Calculated properties

| crystal | case | method | remark | BE(C 1s) relative to E_vac of the surface prior to adsorption (single-line experimental calibration) [eV] |
|---|---|---|---|---|
| α-cristobalite SiO2(101) with 4.9 Q³ silanols/nm² | C atom (in a molecule with no bond to the surface; bonded to N and 3 C; one of 2 alike) of intact adsorbed W(NtBu)2(NMe2)2, adsorbed at a surface density of 0.61 × 10¹⁴ per cm² | r²SCAN ΔSCF on r²SCAN+rVV10 geometries | its lab check passed, but had no case like this | 291.28 |